{"formula": "IrNi7Si8", "sg": "Cm", "case": "+3% biaxial strain in the (001) plane", "xc": "PBEsol", "mean atomic volume [Å³ per atom]": 12.5}
{"formula": "InTl3C3", "sg": "P-6m2, No. 187", "xc": "PET-MAD-S 1.6 (machine-learned potential)", "VRH shear modulus G [GPa]": 27.32, "aggregate Young's modulus Y (VRH) [GPa]": 72.33, "elastic stiffness c11 [GPa]": 133.0, "elastic stiffness c12 [GPa]": 55.56, "elastic stiffness c13 [GPa]": 31.86, "elastic stiffness c33 [GPa]": 116.2}